DFT results

amorphous InGaZnO4, O atom (bonded to 1 In, 1 Ga and 1 Zn; to 2 In, 1 Ga and 1 Zn without the defect; 3.32 Å from the defect) at interstitial H (charge -1; as a hydroxyl; nearest metals Zn at 2.4 Å, Ga at 2.5 Å, Ga at 2.5 Å, In at 2.7 Å and Zn at 3.2 Å) by r2SCAN (remark: such values missed their lab check; a learned potential made the glass; metals trap two of the electrons, and in HSE06 such forms are almost never as stable as charge +1; includes a lasting rearrangement of the glass) => quadrupole coupling C_Q of ¹⁷O 5.69 MHz, field-gradient asymmetry η 0.19